{"formula": "V2TaIr9", "sg": "P4/mmm", "xc": "SevenNet-0 (machine-learned potential)", "remark": "without LO-TO splitting", "highest phonon wavenumber at q = 0 (without LO–TO splitting) [1/cm]": 238}
{"formula": "In2AlPAs2", "sg": "Imm2", "xc": "GGA-PBEsol", "remark": "without LO-TO splitting", "highest phonon wavenumber at q = 0 (without LO–TO splitting) [1/cm]": 383}